Computed values

DFT (r2SCAN) run on Ta3S2 [Aem2] finished: volume-normalized absorption cross section of a small nanosphere in water (400–700 nm) = 11 μm²/μm³, volume-normalized absorption cross section of a small nanosphere in water (700–1350 nm) = 2.6 μm²/μm³
DFT (r2SCAN) run on As2 Pd2 Sm1 [I4/mmm] finished: volume-normalized absorption cross section of a small nanosphere in water (400–700 nm) = 18 μm²/μm³, volume-normalized absorption cross section of a small nanosphere in water (700–1350 nm) = 6.4 μm²/μm³